At the r2SCAN level, trigonal K2BaO2 (space group P-3m1) shows a volume of 21 Å³ per atom.

According to a calculation of effective masses (r2SCAN on HSE06's structure, without spin-orbit coupling), tetragonal YIn(AsO4)2 (space group I-4m2) has a hole mass in the lightest direction of 2.84 mₑ, a hole mass in the heaviest direction of 5.49 mₑ, a holes' distance to the next band at their edge of 0.21 eV, an electrons' least distance to the next band, among the states near their edge of 2.87 eV and a holes' least distance to the next band, among the states near their edge of 0.06 eV.